First-principles data

Crystal & Space group & System & Theory & Remark & Result \\
\hline
ordered K$_2$Te$_{0.75}$Se$_{0.25}$ & Pm$\bar{3}$m, no. 221 & - & GGA-PBEsol & - & ρ 2.531 g/cm^3; mean nearest-neighbour (NN) spacing 3.400 Å; lattice parameter along the a axis 7.980 Å; mean interatomic distance between tellurium and its 8 nearest neighbouring atoms 3.484 Å; mean interatomic distance between selenium and its 8 nearest neighbouring atoms 3.372 Å \\
cubic rhenium(VI) oxide & - & at p = 20 GPa & GGA-PBE & doubtful & D(E) averaged from about 0.2 eV below to about 0.2 eV above E$_F$ 0.199 states/eV per atom \\
ZrC$_2$ & P6/mmm, no. 191 & - & r²SCAN & - & average volume per atom 9.8 Å³/atom \\
matlockite-type BaFCl & - & at p = 1.5 GPa & DFT-LDA & - & calculated VBM–CBM gap 5.01 eV \\
Mg$_2$CaSb$_2$ & P$\bar{3}$m1, no. 164 & -0.5% (0001) biaxial strain & GGA-PBEsol & - & strain energy E$_s$ 0.449 meV/atom; average in-plane stress (σ$_{xx}$ + σ$_{yy}$)/2 (tensile > 0) -0.494 GPa \\
MAX-phase Nb$_2$CGa & - & - & GGA-PBEsol & - & bulk resistivity at room temperature 21.1 micro-ohm cm \\
rock-salt strontium monosulfide & Fm$\bar{3}$m, no. 225 & - & DFT-LDA & - & hole conductivity effective mass (directional harmonic mean) 0.472 m0; modulus of rigidity (Hill average) 36.96 GPa; Hill-averaged Young's modulus 91.58 GPa; second-order elastic constant C$_{11}$ 137.5 GPa; second-order elastic constant C$_{12}$ 18.87 GPa \\
Al$_5$RhMo$_2$ & P4/mmm, no. 123 & - & GGA-PBEsol & - & second-order elastic constant C$_{33}$ 242.0 GPa; second-order elastic constant C$_{44}$ 88.55 GPa; VRH Poisson's ratio 0.317; longitudinal sound speed in the polycrystalline material 6.434 km/s; aggregate shear-wave velocity V$_S$ 3.328 km/s; Debye temperature from elastic constants 452.6 K \\
KAsS$_2$ & R$\bar{3}$m, no. 166 & - & GGA-PBEsol & - & calculated VBM–CBM gap 1.04 eV \\
AlIn$_2$N$_3$ & Imm2, no. 44 & - & GGA-PBEsol & - & electron effective mass 0.09 m0 \\
GaYN$_2$ & P3m1, no. 156 & -0.75% (11$\bar{2}$0) biaxial strain & GGA-PBEsol & - & out-of-plane strain normal to (11$\bar{2}$0) 0.825 % \\
ordered AgAl$_{0.5}$Ga$_{0.5}$Te$_2$ & I$\bar{4}$, no. 82 & - & GGA-PBEsol & - & ρ 5.718 g/cm^3; mean nearest-neighbour (NN) spacing 2.662 Å; lattice parameter along the a axis 6.277 Å; c 12.13 Å; mean interatomic distance between gallium and its 4 nearest neighbouring atoms 2.638 Å; mean interatomic distance between aluminum and its 4 nearest neighbouring atoms 2.635 Å \\
TaAlC$_2$ & R$\bar{3}$m, no. 166 & - & GGA-PBEsol & - & ρ 9.331 g/cm^3; mean nearest-neighbour (NN) spacing 2.172 Å; lattice parameter along the a axis 3.097 Å; c 14.90 Å; avg. NN distance at the Al site (6 neighbors) 2.167 Å \\
antifluorite dilithium selenide & Fm$\bar{3}$m, no. 225 & - & HSE & - & calculated direct band gap 4.506 eV \\
ordered BeTe$_{0.5}$Se$_{0.5}$ & P$\bar{4}$m2, no. 115 & - & GFN1-xTB (tight binding) & - & average volume per atom 19.3 Å³/atom \\
In2AlP2As & I-4m2 & - & HSE06@PBE & - & calculated direct band gap 1.633 eV \\